compound, case, theory, remark, metastable (+3/+4) charge transition level above the VBM [eV]
hexagonal La2O3, C_O defect, PBE0, the host may rearrange around C_O(+4), 3.59